Task: estimate the r2SCAN result for the 119Sn Mössbauer spectrum of Sr2ZrSnO6 (P21/c).
Answer: isomer shift against CaSnO3 or SnO2 (Sn) 0.05 mm/s, quadrupole splitting (Sn) -0.07 mm/s, field gradient Vzz (Sn) 0.77 ×10²¹ V/m² and field gradient's asymmetry (Sn) 0.39

Task: estimate the r2SCAN result for the 119Sn Mössbauer effect in SnPd15Sc4 (P4/mmm, No. 123).
Answer: isomer shift against CaSnO3 or SnO2 (Sn) 1.74 mm/s and quadrupole splitting (Sn) 0.01 mm/s

Task: estimate the r2SCAN result for the 119Sn Mössbauer effect in SnK3F9 (C2/c, No. 15).
Answer: isomer shift against CaSnO3 or SnO2 (Sn) -0.26 mm/s, quadrupole splitting (Sn) -0.27 mm/s, field gradient Vzz (Sn) 3.10 ×10²¹ V/m² and field gradient's asymmetry (Sn) 0.56

Q: What does r2SCAN give for the 119Sn Mössbauer effect in SnCs3F7 (P4/mbm, No. 127)?
A: The isomer shift against CaSnO3 or SnO2 (Sn) is -0.24 mm/s, the quadrupole splitting (Sn) is -0.14 mm/s, the field gradient Vzz (Sn) is 1.70 ×10²¹ V/m² and the field gradient's asymmetry (Sn) is 0.37.